Calculated properties

amorphous InGaZnO4, Zn atom (bonded to 3 O; to 5 O without the defect; 1.78 Å from the defect) at an O vacancy (charge 0; the missing O was bonded to 1 Ga and 2 Zn; nearest metals Zn at 1.6 Å, Ga at 1.7 Å, Zn at 1.8 Å, Zn at 2.7 Å and Zn at 3.3 Å) | r²SCAN (remark: such values missed their lab check; a learned potential made the glass) | zinc-67 quadrupolar coupling C_Q: -22.5 MHz | ηQ: 0.78
gas-phase reaction CoCp(CO) + Si(OH)2(OSiH3)2 → CoH(OSi(OH)(OSiH3)2)Cp(CO), second reactant: a molecular model of a geminal silanol; surface modeled: silica | ωB97X-D3(BJ) | Co Hirshfeld charge (product): 0.13 e
gaseous Mo(NtBu)2(NH2)⁻, anion of: amidobis(tert-butylimido)molybdenum | ωB97M-V//ωB97X-D3(BJ) | ground state multiplicity M: 1
indium- and chlorine-doped TiO₂ anatase (2 In in place of titanium and 2 Cl in place of oxygen in 8 formula units), energetically most favorable arrangement found, no external stress, Cm space group, axes of the anatase parent cell with a ≤ b | PBEsol (remark: not checked against measurements; the anatase cell is probably only metastable; includes local shifts around the defects) | site-averaged Ti polar displacement δa: 0.000 angstrom | polar displacement parallel to b averaged over titanium sites: 0.256 angstrom | mean Ti polar displacement ⟨uc⟩: 0.026 angstrom | ionic polarization calculated from formal charges: 28.5 μC/cm²
adsorbate-free TiN(100) paired with non-crystalline SiO₂ bearing 4.1 OH per square nanometre, initial uptake of W(CO)6 after the inhibitor butanethiol (100 Pa; a layer with a one-molecule gap in each cell wherever it stays), precursor supplied at 10 Pa | transition-state theory on r2SCAN+rVV10 (no better than guessing on published processes) (remark: this method missed its lab check on sticking probabilities; first steps on ideal surfaces, not a film's selectivity; one patch of a glass that a learned potential made; the slab has a lower form; this approach missed its lab check on selectivity; uptake on TiN(100) may be too high) | log₁₀(r(TiN(100))/r(SiO₂)), T = 150 °C: -22.0 | log₁₀(r(TiN(100))/r(SiO₂)), T = 250 °C: -18.2
monoclinic hafnium dioxide in P2₁/c, #14, point defect Li(Hf), net magnetization 1 μB (q = -2), 0 μB (q = -3) | HISS (remark: one charge is never the lowest (negative U); such values missed their lab check) | Eem for electron capture at q = -2 (vertical, if radiative): 2.92 eV | vertical absorption energy for exciting an electron from the defect at charge -3 to the conduction band: 6.12 eV
AlN(10-10), with one OH on each top Al and one H on each top N, after adsorbing 2.2 HF per nm², 0.93 nm² slab cell | r2SCAN+rVV10 (remark: a rebuilt layer, which a real surface needn't reach; the starting surface has a lower form) | average Bader charge on added F atoms coordinated to 1 Al: -0.90 e | ⟨d(F–Al)⟩ for added F bonded to 1 Al: 1.735 angstrom
bare TiN(100), reaction Si(nPr)(OMe)3 → Si(nPr)(OMe)2* + OMe* (Si(nPr)(OMe)3 = trimethoxy(propyl)silane), 1.16 nm² cell | RPBE//r2SCAN+rVV10 (remark: not checked against measurements) | energy of the adsorbed products relative to the separated reactants: 0.45 eV